First-principles data

Compound; Symmetry; Case; Theory; Remark; Result
Zr6C5O; C2/m; -; MACE-MPA-0 (machine-learned potential); without LO-TO splitting; highest zone-center phonon frequency 644 cm⁻¹
Ni2HfGe2; I4/mmm; (100) surface, 7.6 Å film; r2SCAN+rVV10; -; density of states within about 0.2 eV of the Fermi level 0.841 states/eV per atom
In₂AsSb; No. 129; nitrogen substitutional on arsenic (N(As)), 1-in-8 replacement; DFT (r2SCAN); -; "lattice constant a 5.711 Å; lattice constant c 6.466 Å; mean distance from the doped site to its 5 nearest neighbours 2.439 Å; change in volume per atom -1.517 %"
Ni-Cu-Al compound NiCu₃Al₂; No. 156; silicon substitutional on aluminum (Si(Al)) (site 3 of 4), x_Si = 6.25%; DFT (r2SCAN); -; "spin polarisation near the Fermi level -17.89 %; largest spin moment on one atom 0.555 μB"